Simulation summary

## Zr2Ir6B (Fm-3m), (111) face, film thickness 4.6 Å
r²SCAN results
mean nearest-neighbour distance: 2.228 Å
film thickness t from the outermost nuclear positions: 2.389 Å
minimum nearest-neighbour distance: 2.088 Å

## CoAgCu5 (R3m)
MACE-MPA-0 (machine-learned potential) results
atomic volume: 12.8 Å3/atom

## MnFeAl2 (I-4m2), Ge_Al defect (site 2 of 2), 1/18 substitution
TM results
N(E) within ~0.4 eV of EF: 0.616 states/eV per atom
spin polarisation in the vicinity of the Fermi level: -46.89 %
total spin magnetic moment of the cell: 44.27 Bohr magnetons
largest single-site spin moment (m_max): 2.770 Bohr magnetons

## Ge3Zr2TiO9 (P3), Ga_Ge defect (site 2 of 3), 1/9 substitution
r²SCAN results
total spin magnetic moment of the cell: 1 Bohr magnetons
largest single-site spin moment (m_max): 0.217 Bohr magnetons

## SrLa2O4 (Fd-3m), Ba_La defect, 1/8 substitution
r2SCAN+D3(BJ)-ATM results
substitution energy: 4.61 eV

## TiTa2Nb5C4 (P3m1), Sc substituting for Ti, 1 in 4
r2SCAN+rVV10 results
N(E) within ~0.4 eV of EF: 0.488 states/eV per atom

## La3RhAg2In3 (P31m), neutral In_Ag defect, 27-atom simulation cell
optB88-vdW results
N(E) within ~0.4 eV of EF: 0.856 states/eV per atom

## Ti7Al (Fm-3m), neutral Ti vacancy (next to 2 Al and 10 Ti), 32-atom cell, Ti-rich
AM05 results
remark: doubtful: it includes the strain energy of another functional's geometry
formation enthalpy: 2.30 eV

## V2MnBr6 (C2/m), neutral Va_Br defect (next to 3 V), 27-atom simulation cell
r2SCAN+rVV10 results
remark: not the ground state
total spin magnetic moment of the cell: 34 Bohr magnetons
largest single-site spin moment (m_max): 4.625 Bohr magnetons

## Sc3Ni7P4 (C2/m), neutral Ni vacancy (site 1 of 4), 28-atom cell, from the pure elements
r2SCAN+rVV10 results
formation enthalpy: 1.46 eV

## Zr5Si3 (Fmmm), Ga_Si defect (9-fold site), 1/12 substitution
r²SCAN results
substitution energy: 0.89 eV

## Ir3RhSn2 (Pmn2_1)
PET-MAD-S 1.6 (machine-learned potential) results
atomic volume: 15.9 Å3/atom

## Sc4Sb2AsTe (P2/m), Ga_Sc defect (next to 2 As, 3 Sb and 1 Te), 1/16 substitution
GGA-PBEsol results
N(E) within ~0.4 eV of EF: 0.316 states/eV per atom

## Sc5Si3 (P6_3/mcm), Nb_Sc defect (8-fold site), 1/30 substitution
SOGGA results
N(E) within ~0.4 eV of EF: 0.720 states/eV per atom

## Hf3C2Si (P63/mmc), neutral Si vacancy, 36-atom cell, from the pure elements
SevenNet-0 (machine-learned potential) results
formation enthalpy: 1.64 eV

## Sr4SbP2 (I-42d)
r2SCAN+D3(BJ)-ATM results
N(E) within ~0.4 eV of EF: 0.763 states/eV per atom

## EuAg4In8 (C2/m), neutral v_In defect (site 3 of 4), 26-atom simulation cell
HSE results
N(E) within ~0.4 eV of EF: 0.301 states/eV per atom
spin polarisation in the vicinity of the Fermi level: 0.64 %
total spin magnetic moment of the cell: 14.23 Bohr magnetons
largest single-site spin moment (m_max): 7.018 Bohr magnetons

## indium monosulfide (InS) (Pnnm), Te_S defect, 1/16 substitution
GGA-PBEsol results
remark: doubtful: it relaxed to a cell whose proportions differ from the given one's by over 8%
substitution energy: 0.86 eV

## Co3Al (Fm-3m), Ir substituting for Co (next to 4 Al and 4 Co), 1 in 24
GGA-PBEsol results
N(E) within ~0.4 eV of EF: 1.165 states/eV per atom
spin polarisation in the vicinity of the Fermi level: -64.36 %
total spin magnetic moment of the cell: 31.31 Bohr magnetons
largest single-site spin moment (m_max): 1.718 Bohr magnetons

## MgYAuCu (F-43m), (110) surface, 7.1 Å film
HSE results
computed energy band gap: 0.00 eV

## Ca2Ni2OF11 (P1), small pair separation
r²SCAN results
a-axis lattice constant: 7.442 Å
lattice parameter b: 7.456 Å
c: 7.464 Å
shortest O···O pair distance d_min: 2.491 Å

## GaAl4AsSb4 (Imm2), (100) face, film thickness 6.4 Å
r2SCAN+SOC results
remark: doubtful: it includes the strain energy of another functional's geometry
surface energy σ: 0.68 J/m^2

## V2CS2 (P-3m1), atomically thin sheet, thickness of 2 layers
r2SCAN+D3(BJ) results
energy of cleavage: 0.54 J/m^2

## Cd3Zn4Te7 (P1)
r²SCAN results
a-axis lattice constant: 4.441 Å
lattice parameter b: 7.706 Å
c: 13.42 Å